Within r²SCAN, a substitutional arsenic atom (As_{Bi}) in rhombohedral Bi (substituted fraction x = 1/32) is found to have a unit-cell parameter a of 4.512 Å, a c-axis length of 12.38 Å, a mean distance between the dopant and its 6 nearest neighbours of 3.242 Å and a ΔV/V (per-atom volumes) of -1.070 %.
Within optPBE-vdW, an aluminum-on-silicon substitution (Al_{Si}) (next to 2 Ag and 1 Si) in yttrium silver silicide (Y3Ag2Si4) in C2/m (substituted fraction x = 1/12) is found to have an electronic DOS in a window of about ±0.4 eV centered on the Fermi energy of 0.421 states/eV per atom.
Within HSE06, a neutral La vacancy in CaLaY2Ru in P4/mmm (30-atom cell, from the pure elements) (remark: doubtful: it includes the strain energy of another functional's geometry) is found to have a defect formation enthalpy ΔHf of 2.41 eV.
Within HSE06, the (11-20) surface of KScSeTe in R3m (4.1 Å film) is found to have a computed direct gap Eg,dir of 2.979 eV.
Within PBEsol, VPd2Ag in P4/mmm is found to have a Debye temperature from elastic constants of 345.5 K.
The (010) surface plane of Sc5PS4 in Immm (10.3 Å thin film) was studied in PBEsol, where its surface formation energy equals 0.71 J/m².
An antimony-on-tellurium substitution (Sb_{Te}) (site 6 of 7) in magnesium cadmium telluride (Mg2Cd5Te7) in R3m (substituted fraction x = 1/21) was studied in HLE17 (remark: doubtful: the moment doesn't fit the electron count, so bands are partly filled on this k-mesh), where its net spin magnetization integrated over the cell equals 0.556 Bohr magnetons and its maximum spin magnetic moment on a single atom equals 0.134 Bohr magnetons.
Within HISS, the (100) surface plane of GaB2P3 in Imm2 (5.1 Å thin film) is found to have a computed direct gap Eg,dir of 1.161 eV.
Mo substituting for Si (site 3 of 3) in 6H-SiC in P63mc (1 in 24) was studied in r²SCAN (remark: doubtful), where its maximum spin magnetic moment on a single atom equals 1.116 Bohr magnetons.
Within PBEsol, the (001) surface of rock-salt KBr in Fm-3m (9.8 Å film) is found to have a surface formation energy of 0.12 J/m².
Within PBEsol, a neutral Ho vacancy in HoCu2Si2 in I4/mmm (25-atom cell) is found to have a mean radial shift ⟨Δr⟩ of the defect's first neighbours (negative if inward) of -0.005 Å and a largest displacement magnitude among host-lattice atoms of 0.052 Å.
Within BLYP, intermetallic BaAu11Zn in C2/m is found to have an electronic DOS in a window of about ±0.4 eV centered on the Fermi energy of 0.278 states/eV per atom.
Within PET-OMat-S (machine-learned potential), Hf substituting for Ni in NiSi2 in Fm-3m (1 in 8) is found to have a substitution energy of 2.25 eV.
A 2D form of SrHI in P4/nmm (layer number N = 1) was studied in rVV10, where its electron affinity equals 2.65 eV.
Within PET-OMat-S (machine-learned potential), the neutral barium self-interstitial (Ba_{i}) in intermetallic Ba2SrPd9 in C2/m (36-atom cell, μi = μi(pure element)) is found to have a defect formation enthalpy ΔHf of 2.12 eV.
Within r²SCAN, radium copper indium oxide (Ra2CuInO4) in P4/mmm is found to have a unit-cell parameter a of 4.239 Å and a c-axis length of 8.189 Å.
Within PET-MAD-S 1.6 (machine-learned potential), the (100) surface of ZrPd5Ag2 in I4/mmm (6.0 Å film) is found to have a surface formation energy of 1.70 J/m².
Within PBEsol, intermetallic NiCu3 in C2/m (remark: doubtful: the average over energy may be far from the value at the Fermi level itself, and can even change the other way) is found to have an electronic DOS in a window of about ±0.4 eV centered on the Fermi energy of 0.518 states/eV per atom.
An antimony-on-selenium substitution (Sb_{Se}) (site 2 of 2) in Cd3S2Se in R3 (substituted fraction x = 1/4) was studied in HSE06 (remark: doubtful: a hybrid seldom loses a moment, so this one has probably kept a false state from its start), where its computed largest energy gap near the Fermi level equals 1.051 eV, its computed E_LUMO − E_HOMO equals 0.000 eV, its net spin magnetization integrated over the cell equals 0.000 Bohr magnetons and its maximum spin magnetic moment on a single atom equals 0.000 Bohr magnetons.
Sb substituting for Se (site 3 of 3) in Nb2W2S5Se3 in P1 (1 in 6) was studied in HSE06 (remark: doubtful: it includes the strain energy of another functional's geometry), where its substitution energy equals 2.38 eV.
Within r²SCAN, lead telluride (PbTe3) in P4/nmm is found to have an E_form of -0.15 eV atom⁻¹.
SnGeSeTe in Cc was studied in PBEsol, where its unit-cell parameter a equals 8.621 Å, its length of lattice vector b equals 8.416 Å and its c-axis length equals 7.304 Å.
A neutral gallium antisite on the indium site (Ga_{In}) (site 7 of 7) in In7GaSe6S2 in P3m1 (48-atom cell, μi = μi(pure element)) was studied in HSE06+D3(BJ) (remark: doubtful: it includes the strain energy of another functional's geometry), where its defect formation enthalpy ΔHf equals -0.05 eV.
Within TASK, a (110)-cut slab of intermetallic BaSrIn (ca. 14 Å thick) is found to have an electronic DOS in a window of about ±0.2 eV centered on the Fermi energy of 1.369 states/eV per atom.